First-principles data

DFT-r2SCAN run on RbLiMgO2 (space group C2/m) finished: bulk modulus = 59 GPa
DFT-r2SCAN run on GaY2Ge2 (space group Immm, orthorhombic) finished: bulk modulus = 80 GPa
r²SCAN+rVV10 run on ordered Mg0.5Zn0.5S (space group P-4m2, tetragonal) finished: formation energy = -1.30 eV atom⁻¹
DFT-r2SCAN run on PdSi7O16 (space group C2, monoclinic) finished: shear modulus G = 32 GPa, tensile modulus = 75 GPa
r²SCAN+rVV10 run on La3SiCl3 (space group I4_132, cubic) finished: total magnetic moment per atom = 0.00 μB/atom
HSE06 with spin-orbit coupling run on Sb2Te3 (space group R-3m, rhombohedral) finished: computed band gap = 0.16 eV; vs measured: band gap = 0.3 eV (rhombohedral)
DFT-HSE06 run on Li2SrSnTe4 (space group I-42m) finished: computed Eg^dir = 1.15 eV, computed E_gap with SO coupling = 1.14 eV
DFT-HSE06 run on Li2GeF6 (space group P42/mnm) finished: formation energy = -2.86 eV atom⁻¹
DFT-r2SCAN run on CaRh2B2 (space group Fddd) finished: shear modulus G = 58 GPa, tensile modulus = 155 GPa
r²SCAN+rVV10 run on InMg2CuSe4 (space group Cm, monoclinic) finished: elongation of the Wulff shape = 1.2, equilibrium morphology flatness = 1.07, sphericity of the equilibrium crystal shape = 0.939
DFT-r2SCAN run on Au4Ag3 (017) (space group Immm, orthorhombic) finished: work function = 4.83 eV
r²SCAN+rVV10 run on 1T-Gd2CCl2 (space group P-3m1, trigonal) finished: formation energy = -1.76 eV atom⁻¹